Relaxed structures from a DFT study of an As vacancy near the interface of HfO2 on GaAs(110)

They can include metastable forms and reference structures, such as a clean host or a free molecule. Learned potentials proposed many of the starting structures, and made any amorphous part.

A periodic cell (As95Ga96H8Hf78O156, charge +1), relaxed in HSE06:
433
Lattice="11.3358 12.0234 0 -11.3358 12.0234 0 -0.0142 0.5917 27.5038" pbc="T T T"
As -4.284 12.142 0
As 7.064 12.141 0.008
Ga -3.121 14.297 0.105
Ga 8.22 14.298 0.116
As -10.07 12.137 0.319
As 1.263 12.134 0.301
As -4.426 16.403 0.276
As 6.91 16.4 0.291
Ga 2.848 14.072 0.437
As 1.344 16.064 0.439
As 1.349 4.049 0.451
Ga -2.637 10.377 0.477
Ga 8.711 10.381 0.488
Ga -8.488 14.077 0.456
Ga -2.821 6.165 0.638
Ga -8.662 10.157 0.578
Ga 2.674 10.16 0.572
Ga -2.821 18.192 0.629
As 1.303 8.086 0.722
As -3.991 8.318 0.656
As 7.352 8.325 0.652
As 1.307 20.106 0.723
Ga 2.648 6.04 0.802
Ga 2.644 18.052 0.799
As -1.503 2.186 2.203
Ga -5.482 12.223 2.199
Ga 5.868 12.22 2.208
As -1.51 14.207 2.183
Ga 0.039 0.242 2.422
As -7.012 10.251 2.381
As 4.326 10.257 2.374
Ga 0.029 12.261 2.396
As 4.315 14.15 2.421
As -7.021 14.158 2.442
Ga -5.665 16.215 2.398
Ga 5.677 16.203 2.421
Ga -0.01 4.094 2.468
As 4.345 6.233 2.506
Ga -5.622 8.246 2.511
Ga 5.73 8.265 2.514
Ga -0.017 16.117 2.455
As 4.336 18.239 2.507
As -1.369 6.146 2.57
As -1.368 10.26 2.552
As -1.364 18.176 2.556
As -1.354 22.288 2.565
Ga -0.074 8.21 2.701
Ga -0.066 20.236 2.704
As -4.244 12.214 4.346
Ga -2.808 14.202 4.288
Ga 8.547 14.193 4.317
As 1.488 4.176 4.416
Ga -8.456 10.253 4.408
Ga 2.881 10.259 4.399
As 7.104 12.214 4.361
As 1.44 12.253 4.424
Ga 2.93 14.199 4.444
As -4.224 16.205 4.382
As 1.474 16.192 4.406
As 7.1 16.181 4.431
Ga -2.838 6.159 4.519
Ga 2.883 6.209 4.49
As -4.212 8.204 4.505
As 1.484 8.227 4.55
As 7.145 8.239 4.509
Ga -2.835 10.236 4.499
Ga 8.553 10.266 4.54
As -9.876 12.26 4.456
Ga -8.4 14.208 4.479
Ga -2.839 18.211 4.497
Ga 2.868 18.223 4.485
As 1.48 20.246 4.563
Ga -5.665 12.224 6.341
As -1.399 14.226 6.326
As -1.372 2.2 6.361
Ga 0.08 4.176 6.419
As -7.07 10.221 6.439
As 4.266 10.228 6.426
Ga 0.033 12.237 6.449
Ga 5.703 12.213 6.373
Ga -5.608 16.211 6.392
Ga 0.038 16.223 6.392
Ga 5.696 16.203 6.448
As -1.365 6.183 6.48
As 4.297 6.198 6.489
Ga -5.652 8.214 6.476
Ga 0.027 8.209 6.518
Ga 5.683 8.22 6.467
As -1.375 10.22 6.472
Ga -11.19 12.3 6.548
As -7.032 14.236 6.516
As 4.283 14.206 6.476
As -1.397 18.222 6.472
As 4.29 18.22 6.487
Ga 0.026 20.24 6.541
As -1.309 22.296 6.53
As -4.175 12.203 8.303
Ga -2.801 14.26 8.344
As 1.533 4.2 8.407
Ga 2.846 10.247 8.439
Ga -8.507 10.279 8.439
As 7.125 12.196 8.368
Ga 8.526 14.215 8.355
As -4.281 16.202 8.441
As 1.466 16.239 8.381
Ga -2.804 6.185 8.464
Ga 2.849 6.252 8.49
As -4.225 8.206 8.473
As 1.442 8.236 8.502
As 7.11 8.224 8.46
Ga -2.751 10.168 8.492
Ga 8.567 10.208 8.498
As 1.414 12.234 8.489
Ga 2.854 14.215 8.471
As 7.1 16.212 8.457
Ga -2.845 18.213 8.461
Ga 2.876 18.244 8.493
As 1.46 20.247 8.523
As -9.707 12.411 8.601
Ga -8.07 14.458 8.772
Ga -6.054 15.94 10.196
As -1.353 2.208 10.339
Ga 0.071 4.191 10.335
Ga -5.395 11.81 10.318
Ga 5.677 12.189 10.339
As -1.356 14.237 10.325
Ga 5.651 8.219 10.429
Ga 0.066 16.237 10.36
Ga 5.636 16.2 10.444
As -1.421 18.195 10.445
As -1.383 6.176 10.458
As 4.26 6.178 10.489
Ga 0.072 8.148 10.529
Ga -5.661 8.204 10.461
As -7.171 10.192 10.493
As -1.324 10.169 10.513
As 4.202 10.214 10.465
Ga -11.272 12.237 10.51
Ga 0.035 12.222 10.545
As 4.243 14.182 10.485
As 4.258 18.232 10.529
Ga 0.041 20.171 10.525
As -1.311 22.212 10.502
As -4.02 12.181 12.249
As 7.282 12.182 12.201
Ga -2.869 14.356 12.211
As 1.535 4.204 12.321
Ga 8.495 14.299 12.25
As -4.499 16.142 12.258
As 1.519 16.195 12.329
Ga -3.053 18.167 12.283
Ga -2.935 6.198 12.357
As 7.019 8.223 12.428
As 7.03 16.215 12.444
As -4.296 8.219 12.464
Ga -2.725 10.084 12.513
Ga 8.571 10.117 12.472
Ga 2.746 10.215 12.494
Ga 3.019 6.169 12.636
As 1.466 8.114 12.57
Ga -8.617 10.188 12.56
As 1.365 12.238 12.646
Ga 2.912 14.158 12.583
As 1.427 20.126 12.575
As -10.04 12.183 12.688
Ga 2.965 18.165 12.657
Ga -8.723 14.179 13.031
Ga -5.68 12.009 13.922
Ga 5.685 12.101 13.935
Ga -0.036 16.523 14.134
As -1.326 2.35 14.204
Ga -0.013 4.511 14.162
As -1.36 14.371 14.17
As -1.739 18.228 14.346
As -1.664 6.25 14.412
Ga -0.141 8.198 14.425
As 4.165 10.234 14.408
Ga -0.217 20.191 14.408
Ga -5.676 8.204 14.516
Ga 5.661 8.257 14.494
As -7.185 10.183 14.451
As -6.919 14.075 14.546
Ga -5.614 16.223 14.478
Ga 5.696 16.172 14.537
Ga -0.222 12.253 14.623
As 4.348 14.08 14.561
As 4.308 6.192 14.746
As -1.528 10.198 14.684
Ga 11.042 12.212 14.681
As -1.6 22.193 14.682
As 4.29 18.191 14.754
H -2.394 14.442 15.272
H 8.97 14.482 15.296
O 1.168 5.052 15.431
O 1.112 17.092 15.423
O -4.88 11.687 15.601
O 6.476 11.693 15.606
H -4.716 8.449 15.726
H 6.627 8.463 15.707
O -4.326 16.149 15.929
O 7.013 16.151 15.969
O 0.397 8.023 16.318
O 0.359 20.026 16.293
O 0.059 0.731 16.527
O 0.069 12.781 16.501
Hf -6.969 11.933 16.643
Hf 4.362 11.945 16.62
Hf -3.018 5.622 16.747
Hf -3.022 17.647 16.726
Hf 1.558 6.258 16.834
Hf 1.55 18.28 16.822
O -2.682 7.892 17.215
O -2.688 19.911 17.206
O -2.29 3.823 17.321
Hf -1.106 9.065 17.341
O -2.298 15.847 17.301
Hf -1.115 21.087 17.336
O -4.815 6.304 17.441
Hf -4.102 11.628 17.387
Hf 7.221 11.613 17.393
O -8.269 13.241 17.441
O -4.815 18.317 17.43
O -8.599 10.774 17.496
O 2.726 10.775 17.483
O -5.488 13.226 17.47
O 3.068 13.235 17.46
O 5.849 13.223 17.476
O 3.226 7.495 17.628
Hf -4.425 14.904 17.616
Hf 6.914 14.894 17.635
O 3.222 19.519 17.633
Hf -0.96 2.344 17.671
O 2.882 4.926 17.712
O -2.819 13.346 17.673
O 8.524 13.34 17.706
Hf -0.959 14.371 17.652
O 2.884 16.946 17.691
O -5.968 10.524 17.783
O 5.359 10.521 17.768
O -2.364 10.663 17.807
O 8.971 10.663 17.817
O -6.256 15.813 17.849
O 5.085 15.816 17.866
O 0.222 5.55 18.049
Hf 4.628 5.947 18.016
Hf 4.626 17.97 18.016
Hf -10.047 12.208 18.069
Hf 1.288 12.219 18.055
O 0.233 17.573 18.057
O 1.071 2.47 18.212
O 1.07 14.499 18.207
Hf -8.14 15.055 18.393
Hf 3.198 15.057 18.386
Hf -7.64 9.299 18.489
Hf 3.692 9.308 18.474
O -2.625 5.961 18.746
O 0.046 10.434 18.679
O -2.623 17.981 18.733
O 0.062 22.452 18.671
Hf -3.925 7.574 18.933
Hf -3.927 19.59 18.926
O -0.709 7.949 19.061
O -0.532 12.97 19.122
O 10.812 12.968 19.145
O -0.716 19.976 19.057
O -6.07 7.763 19.231
O 5.266 7.75 19.225
O -4.079 11.793 19.483
O 7.248 11.794 19.495
Hf -0.795 5.941 19.649
Hf -2.007 11.7 19.602
Hf 9.316 11.712 19.606
Hf -0.798 17.968 19.645
O -0.924 3.467 19.682
O -4.189 15.247 19.655
O 7.148 15.249 19.67
O -0.929 15.492 19.669
O 2.146 9.086 19.864
O -3.66 9.282 19.875
O 7.661 9.277 19.863
O 2.149 21.108 19.869
O -9.399 12.716 19.985
O 1.928 12.717 19.98
O -7.004 14.177 20.042
O 4.33 14.179 20.046
O 2.24 15.788 20.048
O -6.427 17.256 19.982
O 4.902 17.265 19.987
O 2.239 3.761 20.056
O -7.132 10.365 20.223
O 4.206 10.358 20.214
Hf 0.715 2.418 20.449
Hf 0.158 9.166 20.38
Hf 0.712 14.446 20.436
Hf 0.157 21.191 20.375
Hf -5.061 10.486 20.65
Hf 6.272 10.481 20.655
O -4.097 6.826 20.83
O -4.095 18.847 20.824
Hf -2.568 3.401 20.94
Hf -2.569 15.422 20.928
O 0.662 6.381 21.048
O -2.398 13.279 20.972
O 8.934 13.283 20.985
Hf -5.813 15.483 20.971
Hf 5.517 15.485 20.974
O 0.662 18.411 21.045
O -1.213 10.607 21.09
O -1.218 22.629 21.082
O -1.941 5.293 21.23
Hf 3.484 12.624 21.244
O -1.94 17.313 21.225
Hf 5.252 6.802 21.259
Hf -7.845 12.622 21.25
Hf 5.251 18.831 21.265
O 3.284 7.07 21.45
O 3.283 19.099 21.456
Hf 2.259 5.166 21.572
O -5.913 12.115 21.608
O 5.415 12.111 21.611
Hf 2.258 17.193 21.566
O -1.284 8.055 21.687
Hf 3.119 9.167 21.743
O -1.286 20.078 21.686
Hf -8.218 9.171 21.751
O -6.051 8.832 21.882
O 5.283 8.826 21.879
O 0.162 1.29 22.096
O 0.895 3.694 22.125
O 0.16 13.316 22.084
O 0.894 15.72 22.115
O -4.125 16.358 22.112
O 7.211 16.36 22.123
O 1.138 8.919 22.231
O -7.23 16.306 22.246
O 4.1 16.305 22.249
O 1.135 20.949 22.231
O 7.523 10.85 22.342
O -3.812 10.85 22.34
Hf -3.17 6.263 22.586
O -8.281 11.07 22.569
O 3.05 11.066 22.559
O -8.445 13.897 22.595
O 2.889 13.895 22.592
Hf -3.167 18.287 22.579
Hf -2.142 9.581 22.748
O -5.412 14.344 22.713
O 5.922 14.345 22.715
Hf -2.14 21.606 22.748
O -2.028 15.015 22.849
O -2.026 2.996 22.862
Hf -1.669 12.927 22.869
Hf 9.666 12.931 22.88
Hf 0.194 7.251 23.068
Hf 0.195 19.277 23.065
O -5.467 6.514 23.184
O -5.463 18.536 23.179
O -3.595 8.27 23.337
O -3.593 20.294 23.333
O 1.772 5.898 23.387
Hf -5.081 12.276 23.404
Hf 6.253 12.277 23.403
O 1.77 17.922 23.382
O -1.356 6.061 23.622
O -1.354 18.087 23.617
Hf 0.952 14.437 23.745
Hf 0.954 2.413 23.757
O -1.311 11.15 23.801
O -1.308 23.175 23.805
Hf -5.533 8.655 23.915
Hf 5.804 8.654 23.911
O -7.805 8.843 23.949
O 3.53 8.843 23.946
O -3.429 13.164 24.042
O 7.904 13.165 24.047
Hf -7.114 15.068 23.967
Hf 4.22 15.066 23.969
Hf -3.742 15.208 24.011
Hf 7.592 15.21 24.021
O -1.083 8.604 24.187
O -1.081 20.629 24.187
O -5.8 10.61 24.302
O 5.534 10.608 24.298
O -3.531 5.326 24.484
O -6.745 12.981 24.488
O 4.588 12.978 24.486
O -3.528 17.346 24.474
O -0.619 1.451 24.621
Hf -7.919 11.384 24.562
Hf 3.415 11.379 24.553
O -0.619 13.473 24.61
O -9.617 12.442 24.676
O 1.717 12.437 24.666
O 2.425 3.223 24.846
O 4.004 5.046 24.788
O 2.42 15.247 24.838
O 4.002 17.068 24.789
O 0.182 4.238 24.913
O 0.179 16.262 24.904
O -5.418 15.566 25.014
O 5.915 15.565 25.02
O 0.883 7.285 25.171
Hf -5.521 17.711 25.194
Hf 5.811 17.711 25.2
O 0.886 19.311 25.169
Hf 2.03 5.257 25.295
O 0.956 9.876 25.338
Hf 2.028 17.28 25.29
O 0.959 21.902 25.341
Hf -1.525 5.097 25.381
Hf -0.031 11.673 25.399
Hf -1.526 17.12 25.374
Hf -0.03 23.697 25.407
O -5.642 7.628 25.563
O 5.697 7.627 25.559
Hf 2.548 8.544 25.673
Hf 2.551 20.567 25.677
O -2.524 3.382 25.791
O -2.523 15.403 25.783
Hf -0.6 8.579 26.089
Hf -0.597 20.602 26.089
O -7.916 10.32 26.315
O 3.416 10.319 26.309
O 3.113 6.777 26.422
O 3.113 18.798 26.421
O -1.593 6.787 26.575
O -1.324 10.435 26.602
O -1.592 18.811 26.568
O -1.317 22.459 26.609
H -7.432 14.649 26.813
H 3.898 14.641 26.788
H -4.907 8.851 26.967
H 6.435 8.87 26.962

A periodic cell (As95Ga96H8Hf78O156, net moment 1 μB), relaxed in HSE06:
433
Lattice="11.3358 12.0234 0 -11.3358 12.0234 0 -0.0142 0.5917 27.5038" pbc="T T T"
As -4.283 12.143 0
As 7.068 12.143 0.012
Ga -3.117 14.297 0.108
Ga 8.225 14.3 0.122
As -10.069 12.136 0.323
As 1.264 12.134 0.301
As -4.426 16.403 0.276
As 6.912 16.401 0.292
Ga 2.851 14.073 0.439
As 1.346 16.066 0.439
As 1.348 4.05 0.452
Ga -2.636 10.378 0.48
Ga 8.715 10.381 0.495
Ga -8.487 14.079 0.466
Ga -2.817 6.166 0.642
Ga -8.659 10.158 0.584
Ga 2.676 10.16 0.574
Ga -2.82 18.192 0.631
As 1.304 8.087 0.72
As -3.989 8.318 0.66
As 7.354 8.326 0.655
As 1.309 20.106 0.724
Ga 2.65 6.04 0.805
Ga 2.648 18.053 0.802
As -1.499 2.186 2.209
Ga -5.48 12.223 2.205
Ga 5.87 12.221 2.213
As -1.508 14.207 2.183
Ga 0.045 0.242 2.432
As -7.012 10.251 2.388
As 4.327 10.257 2.376
Ga 0.03 12.259 2.398
As 4.316 14.15 2.424
Ga -5.665 16.212 2.403
Ga 5.679 16.203 2.426
Ga -0.005 4.095 2.478
As 4.344 6.232 2.509
Ga -5.619 8.248 2.521
Ga 5.731 8.264 2.52
As -7.023 14.157 2.453
Ga -0.016 16.117 2.459
As 4.337 18.239 2.512
As -1.368 6.144 2.575
As -1.366 10.258 2.553
As -1.363 18.177 2.558
As -1.351 22.288 2.571
Ga -0.071 8.209 2.705
Ga -0.061 20.236 2.71
As -4.242 12.209 4.346
Ga -2.806 14.195 4.293
Ga 8.55 14.193 4.326
As 1.491 4.173 4.428
Ga -8.444 10.254 4.43
Ga 2.88 10.257 4.404
As 7.106 12.213 4.366
As 1.44 12.251 4.426
Ga 2.928 14.197 4.448
As -4.225 16.201 4.384
As 1.473 16.191 4.41
As 7.101 16.181 4.436
Ga -2.838 6.161 4.528
Ga 2.884 6.207 4.499
As -4.213 8.204 4.515
As 7.145 8.237 4.514
Ga -2.83 10.236 4.506
Ga 8.556 10.264 4.549
As -9.873 12.258 4.465
Ga -8.394 14.204 4.503
Ga -2.841 18.206 4.5
Ga 2.868 18.222 4.494
As 1.483 8.225 4.555
As 1.483 20.247 4.569
As -1.402 14.222 6.331
As -1.366 2.2 6.368
Ga 0.087 4.177 6.439
As 4.264 10.226 6.43
Ga -5.62 12.22 6.374
Ga 0.023 12.229 6.449
Ga 5.701 12.212 6.378
Ga -5.608 16.205 6.399
Ga 0.032 16.216 6.398
As -1.365 6.181 6.488
As 4.296 6.194 6.498
Ga -5.658 8.222 6.492
Ga 0.016 8.216 6.523
Ga 5.681 8.217 6.475
As -7.068 10.232 6.46
As -1.391 10.22 6.489
As -7.014 14.22 6.531
As 4.282 14.206 6.48
Ga 5.694 16.205 6.455
As -1.399 18.22 6.473
As 4.288 18.22 6.495
Ga 0.024 20.235 6.546
As -1.305 22.297 6.536
Ga -11.178 12.301 6.567
Ga -2.828 14.209 8.338
As 1.553 4.17 8.417
Ga 2.837 10.244 8.442
As -4.223 12.192 8.376
As 7.126 12.196 8.371
Ga 8.527 14.217 8.36
As -4.269 16.19 8.437
As 1.458 16.233 8.387
Ga -2.813 6.195 8.471
Ga 2.839 6.242 8.5
As -4.232 8.211 8.488
As 1.437 8.231 8.504
As 7.11 8.222 8.466
Ga -2.792 10.199 8.512
Ga 8.568 10.205 8.503
Ga -8.501 10.263 8.484
As 1.405 12.23 8.491
Ga 2.845 14.209 8.474
As 7.099 16.213 8.463
Ga -2.848 18.205 8.463
Ga 2.87 18.237 8.505
As 1.454 20.238 8.524
As -9.69 12.41 8.611
Ga -7.987 14.441 8.824
Ga -6.056 15.963 10.181
As -1.351 2.208 10.342
Ga 0.076 4.193 10.332
Ga 5.673 12.194 10.339
Ga -5.784 12.304 10.298
As -1.385 14.231 10.335
Ga 5.646 8.233 10.434
Ga 0.047 16.218 10.364
Ga 5.627 16.203 10.447
As -1.426 18.189 10.448
As -1.385 6.175 10.462
As 4.258 6.201 10.496
Ga -5.681 8.239 10.472
Ga 0.058 8.156 10.53
As -7.137 10.22 10.497
As -1.34 10.17 10.517
As 4.198 10.222 10.466
Ga -11.264 12.238 10.51
Ga 0.012 12.224 10.544
As 4.238 14.182 10.487
As 4.261 18.237 10.533
Ga 0.04 20.161 10.529
As -1.307 22.209 10.505
As -4.105 12.173 12.145
As 7.283 12.181 12.2
Ga -2.915 14.297 12.227
As 1.546 4.193 12.319
Ga 8.493 14.301 12.25
As -4.506 16.13 12.255
As 1.508 16.189 12.332
Ga -3.064 18.154 12.281
Ga -2.944 6.207 12.36
As 7.019 8.221 12.431
As 7.027 16.217 12.445
As -4.304 8.224 12.47
Ga -2.778 10.131 12.495
Ga 8.572 10.114 12.471
Ga -8.597 10.172 12.509
Ga 2.738 10.215 12.493
Ga 3.014 6.171 12.639
As 1.458 8.114 12.571
As 1.356 12.234 12.642
Ga 2.901 14.154 12.583
Ga 2.956 18.159 12.649
As 1.423 20.122 12.579
As -10.032 12.168 12.686
Ga -8.705 14.159 13.017
Ga -5.659 12.009 13.907
Ga 5.683 12.099 13.931
Ga -0.05 16.505 14.137
As -1.322 2.342 14.203
Ga -0.006 4.502 14.156
As -1.375 14.357 14.172
As -1.747 18.221 14.345
As -1.66 6.241 14.41
Ga -0.154 8.202 14.419
As -7.201 10.195 14.439
As 4.161 10.234 14.408
Ga -0.22 20.183 14.404
Ga -5.691 8.219 14.517
Ga 5.659 8.257 14.495
Ga -5.621 16.217 14.472
Ga 5.69 16.176 14.534
Ga -0.229 12.244 14.619
As -6.921 14.07 14.556
As 4.346 14.078 14.559
As -1.544 10.197 14.681
Ga 11.055 12.205 14.671
As -1.599 22.191 14.685
As 4.307 6.192 14.753
As 4.28 18.192 14.755
H -2.391 14.417 15.293
H 8.974 14.473 15.297
O 1.167 5.043 15.435
O 1.09 17.069 15.438
O -4.879 11.679 15.601
O 6.476 11.694 15.604
H -4.743 8.45 15.741
H 6.62 8.471 15.712
O -4.33 16.148 15.932
O 7.011 16.151 15.969
O 0.397 8.02 16.317
O 0.357 20.017 16.294
O 0.061 0.728 16.527
O 0.07 12.78 16.504
Hf -6.97 11.93 16.625
Hf 4.363 11.947 16.614
Hf -3.017 5.617 16.741
Hf -3.024 17.64 16.72
Hf 1.559 6.259 16.828
Hf 1.553 18.274 16.813
O -2.682 7.894 17.213
O -2.688 19.914 17.205
O -2.288 3.82 17.319
Hf -1.107 9.07 17.329
O -2.294 15.845 17.299
Hf -1.114 21.086 17.33
O -4.812 6.302 17.441
Hf -4.107 11.623 17.384
Hf 7.22 11.61 17.391
O -8.265 13.235 17.445
O -4.814 18.318 17.431
O -8.602 10.771 17.493
O 2.728 10.776 17.482
O -5.484 13.225 17.463
O 3.07 13.235 17.46
O 5.852 13.221 17.476
O 3.225 7.497 17.629
Hf -0.957 14.365 17.641
Hf -4.424 14.901 17.613
Hf 6.916 14.893 17.633
O 3.223 19.518 17.634
Hf -0.957 2.339 17.664
O 2.883 4.926 17.713
O -2.815 13.343 17.684
O 8.527 13.337 17.709
O 2.889 16.942 17.687
O -5.97 10.524 17.782
O 5.361 10.521 17.767
O -2.367 10.662 17.813
O 8.971 10.661 17.819
O -6.254 15.812 17.853
O 5.088 15.813 17.869
Hf 4.627 5.948 18.01
Hf 4.627 17.971 18.009
O 0.227 5.552 18.051
Hf -10.044 12.207 18.066
Hf 1.289 12.219 18.053
O 0.25 17.579 18.07
O 1.074 2.47 18.21
O 1.072 14.5 18.206
Hf -8.138 15.053 18.389
Hf 3.2 15.057 18.385
Hf -7.64 9.301 18.483
Hf 3.693 9.31 18.471
O -2.623 5.96 18.742
O 0.05 10.437 18.674
O -2.62 17.98 18.73
O 0.063 22.452 18.67
Hf -3.922 7.573 18.928
Hf -3.924 19.589 18.921
O -0.709 7.953 19.058
O -0.529 12.974 19.122
O 10.814 12.969 19.144
O -0.72 19.978 19.059
O -6.068 7.763 19.23
O 5.267 7.751 19.224
O -4.082 11.795 19.485
O 7.249 11.795 19.495
Hf -0.793 5.947 19.646
Hf -2.01 11.708 19.597
Hf 9.318 11.715 19.601
Hf -0.797 17.97 19.645
O -0.923 3.468 19.681
O -4.188 15.249 19.655
O 7.151 15.249 19.669
O -0.927 15.496 19.67
O 2.147 9.088 19.862
O -3.664 9.279 19.875
O 7.658 9.276 19.863
O 2.149 21.108 19.868
O -9.399 12.715 19.986
O 1.93 12.718 19.98
O -7.003 14.177 20.042
O 4.332 14.179 20.047
O 2.243 15.789 20.048
O -6.428 17.258 19.982
O 4.901 17.266 19.986
O 2.242 3.759 20.055
O -7.133 10.364 20.221
O 4.206 10.361 20.212
Hf 0.716 2.418 20.444
Hf 0.157 9.171 20.373
Hf 0.712 14.449 20.431
Hf 0.157 21.193 20.372
Hf -5.062 10.486 20.648
Hf 6.273 10.482 20.653
O -4.096 6.825 20.827
O -4.094 18.846 20.822
Hf -2.565 3.403 20.938
Hf -2.567 15.425 20.925
O 0.664 6.38 21.049
O -2.4 13.283 20.972
O 8.935 13.284 20.984
Hf -5.813 15.484 20.968
Hf 5.519 15.487 20.972
O 0.662 18.412 21.049
O -1.216 10.611 21.084
O -1.219 22.631 21.081
O -1.939 5.295 21.228
Hf -7.846 12.623 21.249
Hf 3.485 12.624 21.243
O -1.939 17.316 21.226
Hf 5.254 6.804 21.255
Hf 5.253 18.833 21.26
O 3.285 7.071 21.45
O 3.284 19.1 21.456
Hf 2.261 5.166 21.57
O -5.914 12.113 21.61
O 5.415 12.111 21.612
Hf 2.259 17.194 21.565
O -1.283 8.056 21.685
Hf -8.218 9.172 21.748
Hf 3.119 9.168 21.74
O -1.286 20.08 21.688
O -6.052 8.832 21.882
O 5.282 8.829 21.878
O 0.163 1.291 22.094
O 0.897 3.694 22.124
O 0.161 13.317 22.081
O 0.895 15.721 22.114
O -4.124 16.359 22.112
O 7.213 16.361 22.122
O 1.137 8.921 22.227
O -7.23 16.304 22.246
O 4.101 16.305 22.249
O 1.135 20.951 22.23
O -3.812 10.851 22.339
O 7.524 10.851 22.342
Hf -3.169 6.264 22.583
O -8.282 11.07 22.567
O 3.051 11.066 22.558
O -8.444 13.896 22.595
O 2.89 13.895 22.593
Hf -3.166 18.289 22.578
Hf -2.141 9.582 22.744
O -5.411 14.344 22.712
O 5.923 14.346 22.714
Hf -2.139 21.608 22.748
O -2.026 15.017 22.848
O -2.023 2.997 22.861
Hf -1.667 12.929 22.866
Hf 9.669 12.931 22.878
Hf 0.196 7.252 23.065
Hf 0.196 19.278 23.065
O -5.465 6.515 23.181
O -5.463 18.538 23.177
O -3.594 8.271 23.335
O -3.593 20.296 23.333
O 1.773 5.898 23.386
Hf -5.08 12.277 23.403
Hf 6.254 12.278 23.401
O 1.772 17.923 23.383
O -1.354 6.063 23.621
O -1.353 18.089 23.618
Hf 0.954 14.437 23.742
Hf 0.956 2.414 23.755
O -1.309 11.151 23.798
O -1.307 23.176 23.805
Hf -5.532 8.655 23.913
Hf 5.803 8.654 23.91
O 3.53 8.846 23.946
O -7.805 8.847 23.951
O -3.427 13.165 24.04
O 7.906 13.166 24.046
Hf -7.112 15.068 23.966
Hf 4.222 15.067 23.968
Hf -3.74 15.209 24.01
Hf 7.595 15.21 24.02
O -1.082 8.606 24.184
O -1.081 20.631 24.188
O -5.798 10.61 24.302
O 5.535 10.609 24.297
O -3.53 5.327 24.483
O -6.744 12.98 24.487
O 4.589 12.977 24.485
O -3.528 17.348 24.473
O -0.616 1.452 24.62
Hf -7.917 11.382 24.561
Hf 3.416 11.378 24.551
O -0.617 13.474 24.608
O -9.615 12.441 24.676
O 1.718 12.437 24.663
O 2.426 3.223 24.845
O 4.005 5.046 24.788
O 2.421 15.248 24.836
O 4.005 17.068 24.79
O 0.183 4.239 24.911
O 0.18 16.263 24.903
O -5.417 15.566 25.013
O 5.917 15.565 25.018
O 0.884 7.287 25.168
Hf -5.52 17.711 25.194
Hf 5.813 17.711 25.2
O 0.887 19.312 25.169
Hf 2.032 5.257 25.295
O 0.957 9.878 25.335
Hf 2.03 17.281 25.29
O 0.96 21.903 25.341
Hf -1.523 5.099 25.38
Hf -0.03 11.675 25.398
Hf -1.525 17.121 25.375
Hf -0.028 23.699 25.409
O -5.639 7.628 25.561
O 5.697 7.627 25.557
Hf 2.548 8.544 25.674
Hf 2.551 20.569 25.68
O -2.522 3.384 25.79
O -2.523 15.404 25.78
Hf -0.6 8.581 26.088
Hf -0.597 20.603 26.09
O -7.915 10.322 26.316
O 3.418 10.32 26.308
O 3.113 6.777 26.42
O 3.115 18.799 26.421
O -1.592 6.789 26.573
O -1.323 10.436 26.599
O -1.591 18.812 26.567
O -1.315 22.46 26.61
H 3.899 14.643 26.788
H -7.434 14.652 26.819
H -4.906 8.851 26.971
H 6.438 8.876 26.964
